First-principles data

HSE06 run on SrZrO2Te (space group P4mm) (remark: doubtful: it includes the strain energy of another functional's geometry) finished: E_f = -2.7 eV atom⁻¹
PBEsol run on YCu3P (space group I4mm) finished: theoretical E_gap = 0.0 eV
MACE-MPA-0 (machine-learned potential) run on Li3Ga (space group Fm-3m) finished: mean atomic volume = 16 Å^3/atom
PBEsol run on AgHg2BS4 (space group I-4), on the lattice of AgHg2BSe4 finished: theoretical E_gap = 0.0 eV
r²SCAN+D3(BJ) run on ZrTi3S8 (space group R-3m) finished: average electron effective mass = 0.54 mₑ
r²SCAN+D3(BJ) run on β-As2Te3 (space group R-3m), -4.5% [0001] uniaxial strain finished: minimum optical phonon frequency ω_min at the Γ point (imaginary modes negative) = -49.41 cm-1
r²SCAN+D3(BJ) run on Ir2Bi2SeS (space group P2_1) (remark: doubtful) finished: average high-frequency dielectric constant = 19.93, n_∞ (orientational average) = 4.465
PBEsol+DMFT run on ReNi5 (space group Cmmm) finished: highest long-lived on-site d-electron moment in the paramagnetic (PM) phase = 0.094 Bohr magnetons, max. instantaneous d moment = 1.054 Bohr magnetons, mass enhancement m*/m = 1.364
rev-vdW-DF2 run on Mg3Cd3Pt4Au2 (space group I4/mmm) (remark: doubtful: it includes the strain energy of another functional's geometry) finished: E_f = -0.5 eV atom⁻¹
r2SCAN run on Ge3SnO8 (space group P2/m) finished: mean atomic volume = 10 Å^3/atom
r2SCAN run on AgGaSeTe (space group I2_12_12_1) finished: mean atomic volume = 28 Å^3/atom
LDA run on NbMn4In (space group F-43m) (remark: doubtful) finished: E_f = -0.1 eV atom⁻¹
r²SCAN+D3(BJ) run on Sn2S3Te (space group Pm) finished: minimum optical phonon frequency ω_min at the Γ point (imaginary modes negative) = 68.59 cm-1
LDA run on Ni2Co3 (space group R-3m) finished: magnetic moment per atom = 1.2 μB/atom; vs lab value: Co0.6Ni0.4 (alloy, Fm-3m): saturation moment per atom = 1.33 μB
PET-OMat-S (machine-learned potential) run on Sc2Zn4AlGa3 (space group C222) finished: minimum optical phonon frequency ω_min at the Γ point (imaginary modes negative) = 19.92 cm-1
HSE06 run on TaNbCrRu (space group P4mm) finished: E_f = -0.2 eV atom⁻¹
PBEsol run on Ba2RuZnO6 (space group Fm-3m) (remark: not the ground state) finished: magnetic moment per atom = 0.2 μB/atom
PBEsol run on Li2Zn3Al (space group R-3m) finished: elastic stiffness constant C33 = 140.1 GPa, elastic stiffness constant C44 = 41.00 GPa, directionally averaged bare plasma frequency = 5.780 eV, ab-plane unscreened plasma frequency = 5.757 eV, intraband plasma frequency ω_p (E ∥ c) = 5.827 eV, directionally averaged resistivity–mean free path product = 13.55 10⁻¹⁶ Ω m²
r2SCAN run on YCuMnGe2 (space group I-4m2), -1.5% uniaxial strain along [110] (remark: without LO-TO splitting) finished: highest phonon wavenumber at q = 0 (without LO–TO splitting) = 262 cm-1
HSE06 run on HfRuIrAl (space group F-43m), -1% [111] uniaxial strain finished: theoretical minimum direct band gap = 0.577 eV, energy difference ΔE with respect to the unstrained lattice = 1.767 meV per atom, σ_uniaxial (tensile > 0) = -3.720 GPa
GFN1-xTB (tight binding) run on In2Al4P3As3 (space group P3m1) finished: isotropic shear modulus μ (Hill approximation) = 22.48 GPa, E_Hill = 60.56 GPa, elastic stiffness constant C11 = 98.15 GPa, elastic stiffness constant C12 = 54.58 GPa, elastic stiffness constant C13 = 40.09 GPa, elastic stiffness constant C33 = 129.2 GPa
r2SCAN run on ZrIrAuAl (space group F-43m) (remark: without LO-TO splitting) finished: highest phonon wavenumber at q = 0 (without LO–TO splitting) = 233 cm-1
r²SCAN+D3(BJ)-ATM+SOC run on Pd10ZnHg (space group C2/m) finished: density of states within about 0.4 eV of the Fermi energy = 1.104 states/eV per atom, ΔH_mix relative to Pd5Zn (C2/m) and Pd5Hg (C2/m) = -0.011 meV per atom
r²SCAN+D3(BJ) run on InGa6N5As2 (space group R3m) finished: density of states within about 0.4 eV of the Fermi energy = 0.103 states/eV per atom